First-principles data

r2SCAN run on ordered Zr0.75Ti0.25N (Pm-3m) finished: theoretical density = 6.80 g/cc, formation energy ΔEcp relative to the most competing phases = 62 meV atom⁻¹, cohesive energy Ec = 6.99 eV atom⁻¹, total density of states (TDOS) at EF = 0.39 per eV per atom
rev-vdW-DF2 run on LaBiOSe2 (P4/nmm) finished: theoretical density = 6.90 g/cc, formation energy ΔEcp relative to the most competing phases = 8 meV atom⁻¹
r2SCAN+rVV10 run on Sc2SeS2 (Immm) finished: theoretical density = 3.44 g/cc, formation energy ΔEcp relative to the most competing phases = 16 meV atom⁻¹, cohesive energy Ec = 5.58 eV atom⁻¹
r2SCAN+rVV10 run on BaMg2Cl6 (P-31m) finished: theoretical density = 2.74 g/cc, formation energy ΔEcp relative to the most competing phases = 35 meV atom⁻¹, cohesive energy Ec = 3.99 eV atom⁻¹
r2SCAN run on Sr2Pt8As (Amm2) finished: theoretical density = 14.36 g/cc, formation energy ΔEcp relative to the most competing phases = -22 meV atom⁻¹, cohesive energy Ec = 5.42 eV atom⁻¹, total density of states (TDOS) at EF = 0.46 per eV per atom
r2SCAN+rVV10 run on Ag2Ga2Se3S (C2) finished: theoretical density = 5.55 g/cc, formation energy ΔEcp relative to the most competing phases = 1 meV atom⁻¹, cohesive energy Ec = 3.49 eV atom⁻¹
r2SCAN+rVV10 run on Mg2InTaO6 (R3) finished: theoretical density = 6.58 g/cc, formation energy ΔEcp relative to the most competing phases = 19 meV atom⁻¹, cohesive energy Ec = 5.99 eV atom⁻¹
r2SCAN+rVV10 run on Ga(IO3)3 (gallium(III) iodate) (P63) finished: theoretical density = 5.34 g/cc, formation energy ΔEcp relative to the most competing phases = -43 meV atom⁻¹, cohesive energy Ec = 3.22 eV atom⁻¹
r2SCAN run on NbGe (Pnma) finished: theoretical density = 8.24 g/cc, formation energy ΔEcp relative to the most competing phases = 188 meV atom⁻¹, cohesive energy Ec = 5.43 eV atom⁻¹, total density of states (TDOS) at EF = 0.74 per eV per atom
r2SCAN run on Sr2YO3 (Immm) finished: theoretical density = 5.49 g/cc, formation energy ΔEcp relative to the most competing phases = 146 meV atom⁻¹, cohesive energy Ec = 5.67 eV atom⁻¹, total density of states (TDOS) at EF = 0.23 per eV per atom
r2SCAN+rVV10 run on ZrS3 (zirconium trisulphide) (P21/m) finished: theoretical density = 3.72 g/cc, formation energy ΔEcp relative to the most competing phases = -93 meV atom⁻¹, cohesive energy Ec = 5.22 eV atom⁻¹; vs experiment: density 3.66 g/cm³ (monoclinic, 298 K)
r2SCAN run on Pr2Mn3Cu9As7 (P-6) finished: theoretical density = 7.58 g/cc, formation energy ΔEcp relative to the most competing phases = 26 meV atom⁻¹, total density of states (TDOS) at EF = 0.08 per eV per atom
r2SCAN run on LaPtGa2 (Cmcm) finished: theoretical density = 9.52 g/cc, formation energy ΔEcp relative to the most competing phases = 56 meV atom⁻¹, cohesive energy Ec = 4.78 eV atom⁻¹, total density of states (TDOS) at EF = 0.38 per eV per atom
r2SCAN run on LuMn2Ge2 (I4/mmm) finished: theoretical density = 8.15 g/cc, formation energy ΔEcp relative to the most competing phases = -23 meV atom⁻¹, cohesive energy Ec = 4.21 eV atom⁻¹, total density of states (TDOS) at EF = 0.57 per eV per atom
r2SCAN run on KSi2N3 (Cmc21) finished: theoretical density = 3.40 g/cc, formation energy ΔEcp relative to the most competing phases = 21 meV atom⁻¹, cohesive energy Ec = 5.21 eV atom⁻¹
r2SCAN run on W3B2 (Cmmm) finished: theoretical density = 16.61 g/cc, formation energy ΔEcp relative to the most competing phases = 24 meV atom⁻¹, cohesive energy Ec = 7.54 eV atom⁻¹, total density of states (TDOS) at EF = 0.38 per eV per atom